Formula & Space group & System & Method & Remark & Result \\
\hline
the reaction Si2Cl6* → SiCl2SiCl3* + Cl* on Si-terminated PtSi(011) (axes b < a < c) precovered with 3.8 PF3 per nm² & - & 1.58 nm² cell & r²SCAN+rVV10//rev-vdW-DF2 & the same calculation in rev-vdW-DF2 missed its lab check on clean surfaces' barriers; the layer has a lower arrangement that the search missed; the surface itself rearranges; DFT didn't follow the whole path & activation energy (E$_a$) relative to the adsorbed reactant state 0.70 eV; saddle-point energy with respect to the gaseous reactant 0.14 eV \\
w-aluminum nitride & - & Zr–Y complex (Zr$_\text{Al}$–Y$_\text{Al}$), charge 0, spin 1/2, about Cs symmetry, nucleus: Al with 4 N at 1.87 to 1.93 Å, 3.0 Å from the atom with the most spin & HSE06 & the isotropic part lacks core polarization & smallest-magnitude principal component of A(²⁷Al) 27.6 MHz; intermediate-magnitude principal component of A(²⁷Al) 28.2 MHz; principal ²⁷Al hyperfine coupling of largest magnitude 30.6 MHz \\
Hf$_{0.5}$Zr$_{0.5}$O$_2$/SiO$_2$ bilayer on (001) silicon & - & O atom (bonded to 3 Zr at 2.02 to 2.45 Å and 1 Hf at 2.22 Å; 2.3 Å from the defect's centre; 2.7 Å into the amorphous Hf0.5Zr0.5O2 from the SiO2/Hf0.5Zr0.5O2 interface nearest the channel's lower face) at an O vacancy (charge +2; 0.9 Å into the amorphous Hf0.5Zr0.5O2 from the SiO2/Hf0.5Zr0.5O2 interface nearest the channel's lower face) in a stack & r²SCAN ΔSCF on HSE06 geometries & atoms' shifts narrowly missed their lab check; one small model of the interface; includes a wider rearrangement of the stack; atoms move off their sites; a final state kept from drawing electrons into an empty level; includes this model's interface dipole & O 1s XPS chemical shift from the mean line inside the amorphous SiO$_2$ on the top face of the channel in the defect-free stack -0.94 eV \\
the reaction CH2C(O)CHC(CH2)O* → CH2C(O)CHC(CH)O* + H* on Al/Ru-terminated RuAl(110) & - & - & harmonic transition-state theory on rev-vdW-DF2 & this method missed its lab check on barriers & base-10 logarithm of the forward reaction rate constant in s⁻¹ at 200 °C 11.3; base-10 logarithm of the forward reaction rate constant in s⁻¹ at 300 °C 11.6; base-10 logarithm of the forward reaction rate constant in s⁻¹ at 400 °C 11.8; log10(k$_{rev}$/s⁻¹) at 300 °C, per site at unit coverages 8.8 \\
splitting of surface-bound HfNI into surface-bound HfI and one nitrogen adatom on the hafnium/nitrogen-terminated (100) face of HfN & - & - & r²SCAN+rVV10//rev-vdW-DF2 & this method puts whole depositions too far uphill & reaction energy for separately adsorbed reactants and products 2.78 eV \\
amorphous Al$_2$O$_3$ with a surface OH density of 7.2 nm⁻² & - & N atom (bonded to 2 C and Hf; accepting an H bond from O; one of 4 alike) of intact adsorbed Hf(NEt2)4, at a coverage of 0.45/nm² & PBEsol ΔSCF on r²SCAN+rVV10 geometries & its lab check passed, but had no case like this; one small patch, and a learned potential made the glass; the surface is metastable, as it has a lower form; at best metastable, as a reacted form is lower & N 1s BE (vs. E$_{vac}$ of the adsorbate-free surface, one-point calibration to experiment) 401.92 eV \\
Sn(OH)$_3$–OIn(OH)$_2$(H$_2$O) cluster model of an oxide of In, Ga, Zn or Sn (cf. IGZO, ITO) with its Sn–O bond cleaved by HF$_2$⁻ in aqueous solution & - & 1 M etchant, 3 more waters treated explicitly, bond from the metal to the incoming group forms first & LC-ωPBE-D3(BJ)/SMD//B3LYP-D4 & this method missed its lab check; the metal has fewer neighbors than in many solids, so may react far more easily than its film; the metal may hold too few waters; ωB97M-V's barriers on metals are below measured ones; forms with a further bridge, which can be much lower, were left out & ΔG‡ at 25 °C (maximum rise in G from the reactants or any prior minimum) 69.5 kJ mol⁻¹; log10 of the reaction rate per bond in 1/s from the Eyring equation at 25 °C with 1 M etchant 0.6 \\
clean (110)-oriented InAs surface & - & reaction H2O(g) → OH* + H* (dissociative adsorption; OH goes to the In atom and H to the As atom) at two bonded surface atoms (bare In and bare As), slab model with a 1.57 nm² lateral cell & transition-state theory on rev-vdW-DF2//r²SCAN+rVV10 & r2SCAN+rVV10 missed its lab check on barriers & base-10 logarithm of the per-site rate (s⁻¹, per free site) of barrier crossing from the gas at 1 Torr and 400 °C -2.3; base-10 logarithm of the per-site rate (s⁻¹, per free site) of barrier crossing from the gas at 1 Torr and 550 °C -1.3; base-10 logarithm of the per-site rate (s⁻¹, per free site) of barrier crossing from the gas at 1 Torr and 700 °C -0.6; log₁₀ of the first-order rate constant for reaction from the adsorbed state, in s⁻¹, at 400 °C 3.0; log₁₀ of the first-order rate constant for reaction from the adsorbed state, in s⁻¹, at 550 °C 4.8; log₁₀ of the first-order rate constant for reaction from the adsorbed state, in s⁻¹, at 700 °C 6.1 \\
gas-phase dissociative ionization e⁻ + SbMe2(SMe) → SbMe2 + SMe⁺ (rearranged) + 2 e⁻ & - & - & PBE0-D3(BJ)//ωB97X-D3(BJ) & not checked against measurements & thermochemical threshold at 0 K 10.53 eV \\
a-InGaZnO (In:Ga:Zn = 2:1:3) & - & Zn atom (bonded to 4 O and 1 H; to 4 O without the defect; 1.89 Å from the defect) at interstitial H (charge -1; as H on metal; nearest metals Ga at 1.6 Å, Zn at 1.9 Å, Zn at 3.1 Å, In at 3.2 Å and In at 3.3 Å) & HSE06 on r²SCAN geometries & such values missed their lab check; a learned potential made the glass; usually not the lowest form at this charge; includes a lasting rearrangement of the glass & C_Q(⁶⁷Zn) 13.2 MHz \\
4H-silicon carbide & P6$_3$mc & Al–Al complex (Al$_\text{Si}$–Al$_\text{Si}$), Si(h)–Si(h) pair, M = 1 μB (q = -1), M = 0 μB (q = -2) & HSE06 & the pair isn't bound at some charges; such values missed their lab check & E(q = -1, R$_{eq}$ of q = -2) − E(q = -1, R$_{eq}$ of q = -1) 0.28 eV; Huang–Rhys factor on the q = -1 potential energy surface, starting from the q = -2 structure 4.1; ħΩ (charge -1, -1/-2 configuration coordinate) 56 meV; E(q = -2, R$_{eq}$ of q = -1) − E(q = -2, R$_{eq}$ of q = -2) 0.36 eV; Huang–Rhys factor on the q = -2 potential energy surface, starting from the q = -1 structure 4.9; ħΩ (charge -2, -1/-2 configuration coordinate) 65 meV \\
Al(N(CH$_3$)$_2$)F* decomposition to AlF* and N(CH$_3$)$_2$* on the Al termination of NiAl(100) & - & - & optB88-vdW//rev-vdW-DF2 & the same calculation in rev-vdW-DF2 missed its lab check & activation energy (E$_a$) relative to the adsorbed reactant state 0.81 eV \\
Si(NH$_2$)$_2$(OH)-NHSiH$_3$ + H$_3$PO$_4$ reaction in water (Si–N bond breaking, silicon nitride cluster model) & - & 1 M etchant, 4 more waters treated explicitly, associative channel & ωB97M-V/SMD//B3LYP-D4 & this method missed its lab check; in ωB97M-V/SMD it lies below a neighboring minimum, so is no barrier from that side & G$_{rel}$ of the 4th TS (H transfer, 25 °C, zero at separated reactants) -39.8 kJ mol⁻¹ \\
the gas-phase silylation MoH2(EtCp)2 + SiH4 → MoH2(EtCp)(SiH3) + EtCpH & - & EtCpH: 1-ethylcyclopentadiene & transition-state theory with Eckart tunneling on ωB97M-V//ωB97X-D3(BJ) & not checked against measurements; part of the path wasn't followed, so the barrier may be higher; needs a change of spin, so may be far slower & log10 per-collision reaction probability (singlet PES, HPL, 100 °C) -31.3; log10 per-collision reaction probability (singlet PES, HPL, 200 °C) -24.2; log10 per-collision reaction probability (singlet PES, HPL, 300 °C) -20.5; log10 per-collision reaction probability (singlet PES, HPL, 400 °C) -18.0 \\
osmium & P6$_3$/mmc & vacancy-mediated Bi diffusion, substituting for Os, as a complex with a vacant Os site & r2SCAN & this method missed its lab check on differences between solutes & activation energy for diffusion including vacancy formation, thermal equilibrium vacancies 5.53 eV; diffusion activation energy at constant vacancy concentration 2.25 eV \\
SiO$_2$(101) (α-cristobalite, 4.9 single silanols/nm²) & - & band of the O-H stretch of weakly hydrogen-bonded OH bonded to Si (the lower in wavenumber of 2 such; 2 modes per cell) at the reacting site before the step O-H* + SiMe3(NMe2) → O-SiMe3* + HNMe2, computational cell 1.6 nm² in area & r²SCAN+rVV10 & such values missed their lab check in r2SCAN+rVV10 & harmonic band position averaged over modes with intensities as weights 3697 cm-1; harmonic band position after H → D exchange 2693 cm-1 \\
bare monoclinic HfO2(001) & - & surface Hf atom (bonded to 4 O and 3 H, and to B of the adsorbate; 0.8 Å below the adsorbate-free surface's top heavy atom) beside reacted B2H6 (split into BH2 (on Hf and O) and BH4 (on Hf)), coverage 0.95 per nm² & r²SCAN ΔSCF on r²SCAN+rVV10 geometries & its lab check passed, but had no case like this; the surface is metastable, as it has a lower form; other products may be lower; less sure for a transition metal in a compound & XPS chemical shift of Hf 4f7/2 from the substrate component -0.15 eV; initial-state contribution to the Hf 4f7/2 core-level shift relative to the substrate peak -0.34 eV; core-hole screening contribution to the Hf 4f7/2 BE shift relative to the substrate signal 0.19 eV \\
bixbyite In2O3 & Ia-3 & interstitial Ni, charge +4, no free-carrier scattering, 1e20 defects/cm³, 300 K, relaxation-time approximation & r²SCAN + T-matrix and Boltzmann transport & this method missed its lab check on dopants that give free carriers; the defect's scattering is probably a little low & frequency below which phonons contribute 50% of κ$_L$ 1.2 THz; Λ$_{ph}$ at 50% cumulative κ$_{ph}$ 160 nm \\
the reaction W(CO)6(g) + 6 N2O(g) → W(s) + 6 CO2(g) + 6 N2(g) & - & - & ωB97M(2) with measured sublimation enthalpies & the same calculation in ωB97M-V missed its lab check & reaction enthalpy at 298 K -19.33 eV \\
bare Rh(111) surface & - & C atom (bonded to 3 H and C; one of 2 alike) of intact adsorbed HNEt2, at a coverage of 1.01/nm² & PBEsol ΔSCF on r²SCAN+rVV10 geometries & its lab check passed, but had no case like this & C 1s core-level binding energy relative to E$_F$ (calibrated against one experimental peak) 284.54 eV \\
clean platinum (111) surface & - & ordered monolayer of the alkyne C12H5F17 (R-C≡CH → RCC* + ½ H2, R = 1H,1H,2H,2H-perfluorodecyl), molecules packed at 2.5 per nm², 1 to a cell & rev-vdW-DF2 & this kind of calculation missed its lab check; such tilts were far too large & tail tilt angle θ from the surface normal 54 ° \\
reaction Al(Me-amd)(CH3)* → Al(Me-amd)* + CH3* on Al-terminated Ni2Al3(10-11) & - & Me-amd: N,N'-dimethylacetamidinate & harmonic transition-state theory on optB88-vdW//rev-vdW-DF2 & the same calculation in rev-vdW-DF2 missed its lab check on barriers; the saddle has no imaginary mode on a rigid slab & base-10 logarithm of the forward reaction rate constant in s⁻¹ at 200 °C -3.4; base-10 logarithm of the forward reaction rate constant in s⁻¹ at 300 °C -0.7; base-10 logarithm of the forward reaction rate constant in s⁻¹ at 400 °C 1.2; log10(k$_{rev}$/s⁻¹) at 300 °C, per site at unit coverages 1.8 \\
praseodymium-doped ZrO$_2$, monoclinic P21/c polymorph, 12.5% cation-site substitution, 3.12% of O sites vacant as compensation & - & cell and ions relaxed to zero stress, single Zr$_{28}$Pr$_4$O$_{62}$ SQS cell & r²SCAN+rVV10 & not checked against measurements & arithmetic mean of the Voigt and Reuss bulk moduli 170 GPa; G$_{VRH}$ 80 GPa \\
H interstitial near the amorphous HfO$_2$/amorphous In$_2$O$_3$ interface & - & d = 0.9 Å from interface 1 into a-In$_2$O$_3$, bonding: 1 O (q = +1), 2 In (q = -1) & HISS & one site in one model; one charge is only metastable; its depth differs with its charge; the same calculation in HSE06 missed its lab check & thermodynamic transition level ε(+1/-1) relative to the valence band maximum of amorphous In$_2$O$_3$ 4.28 eV \\
molybdenum disilicide & I4/mmm & Fe impurity, chemical potentials bounded by the elemental phases or spontaneous vacancy formation, competing compounds not considered & optB86b-vdW on r²SCAN geometries & the same calculation in r2SCAN missed its lab check; may not be converged with the cell's size; this route is in doubt & activation energy for Mo-vacancy-mediated diffusion at equilibrium under Mo-rich conditions, referenced to the most stable site 9.36 eV; equilibrium activation energy Q for diffusion via Mo vacancies in the Si-rich limit, measured from its lowest-energy site 7.94 eV \\
wurtzite gallium nitride & - & S–Mg complex (S$_\text{N}$–Mg$_\text{Ga}$), charge 0, atom: S with 3 Ga at 2.23 to 2.24 Å and 1 Mg at 2.36 Å, part of the defect & PBEsol ΔSCF on r²SCAN geometries & such values missed their lab check, which had only other elements & S 2p XPS chemical shift vs. S on the N site (q = +1) -0.71 eV \\
Si0.5Ge0.5(100)-(2×1), with one F on each dimer atom & - & etch step (*Si)2SiF2 + F(g) → (*Si)SiF3 + *Si• (F• breaking the Si-Si back bond; once the site has reacted with 1 F2), at a site where one Si atom starts bonded to F at 1.59, F at 1.59, Si at 2.34, Si at 2.35 Å, 1.22 nm² cell & r²SCAN+rVV10 & its electronic state is in doubt; one random arrangement of the alloy & zero-point energy correction to the reaction energy, from separated reactants to product 0.06 eV \\
cubic yttrium oxide & - & N–N complex (N$_\text{O}$–N$_\text{O}$), charge state +4, C1 symmetry & HSE06 at r²SCAN's lattice & - & N–N bond length at the defect 1.109 Å \\
bare Pd(111) & - & ordered monolayer of the phosphonic acid C12H27O3P (R-PO(OH)2 → RPO3H* + ½ H2, R = dodecyl) & optB88-vdW on rev-vdW-DF2 geometries & this kind of calculation missed its lab check; r2SCAN+rVV10's magnetism here may be an artefact; at one density or more, without spin, though the layer may be magnetic & packing density with the lowest energy per molecule among 3.81, 4.36 and 5.09 3.81 molecules/nm² \\
an O vacancy with added N near the interface of amorphous Al2O3 on amorphous InGaZnO4 & - & 2.5 Å into the amorphous InGaZnO4 from interface 2 & HSE06 & one site in one model; the defect moves or rebonds away from this site & spin-only total magnetic moment of the supercell, charge state +5 0.00 μB; shortest bond length of the N atom, to O, charge state +5 1.220 Å; intrinsic atomic orbital charge, N atom, q = +5 0.39 e \\
rearrangement of adsorbed Ta(CH$_3$O)(NH$_2$) to adsorbed Ta(CH$_3$OH)(NH) on the N-terminated (10$\bar{1}$1) surface of ε-TaN & - & - & harmonic transition-state theory on optB88-vdW//rev-vdW-DF2 & the same calculation in rev-vdW-DF2 missed its lab check on barriers & base-10 logarithm of the forward reaction rate constant in s⁻¹ at 200 °C -5.0; base-10 logarithm of the forward reaction rate constant in s⁻¹ at 300 °C -2.0; base-10 logarithm of the forward reaction rate constant in s⁻¹ at 400 °C 0.1; log10(k$_{rev}$/s⁻¹) at 300 °C 8.1 \\
Zn2SnO4 (P4122) with Si on 6.25% of the Zn sites (1.5×10²¹ cm⁻³) & - & periodic array of neutral dopants, site beside 4 O, at the undoped r2SCAN lattice, site symmetry 2, no spin-orbit coupling & LAK on r²SCAN geometries & not checked against measurements; another form is close in energy, and other methods may prefer it & electron Fermi energy (E$_F$ − E$_c$) with the donors replaced by host atoms and their electrons compensated by jellium 1.916 eV \\